{"compound": "4H-SiC", "space_group": "P63mc", "system": "Si-vacancy pair (SiC–VC), 4H polytype, charge -1, spin 1/2, on the quasi-cubic site of C and the quasi-cubic site of C, about C1 symmetry", "method": "r²SCAN on HSE06 geometries", "total spin population on the C atoms [electrons]": 0.28, "total spin population on the Si atoms [electrons]": 0.72}
{"compound": "Ga-Zn-O in the amorphous phase (Ga:Zn at. ratio 1:2)", "system": "H atom (neighbours Ga at 1.55 Å (which has 3 O); nearest O at 2.74 and 2.85 Å) at an O vacancy holding one H (charge 0; as H on metal; the missing O was bonded to 2 Ga and 2 Zn; nearest metals Ga at 1.8 Å, Zn at 2.6 Å, Zn at 2.8 Å, Zn at 3.3 Å and Ga at 3.4 Å)", "method": "HSE06 on r²SCAN geometries", "remark": "not checked against measurements; a learned potential made the glass; this form is never the stable one in HSE06", "¹H isotropic hyperfine parameter a [MHz]": 5.5, "smallest-magnitude principal value of the ¹H hyperfine tensor [MHz]": 3.5, "¹H HFCC (intermediate-magnitude principal component) [MHz]": 4.1, "¹H A-tensor principal value (largest by absolute value) [MHz]": 8.8}
{"compound": "Pt2Al", "space_group": "Pnma", "system": "r2SCAN structure, axes b < a < c", "method": "GGA-PBEsol", "ballistic conductance per unit area across the (111) plane [×10¹⁵ S/m²]": 0.468}
{"compound": "wurtzite ZnO", "space_group": "P63mc", "system": "vacancy of Zn next to interstitial H, charge -1, atom: Zn with 4 O at 1.90 to 2.04 Å, 3.1 Å from the defect", "method": "PBEsol ΔSCF on r²SCAN geometries", "remark": "such values missed their lab check, which had only other elements", "Zn 2p XPS chemical shift relative to the defect-free host [eV]": -0.62}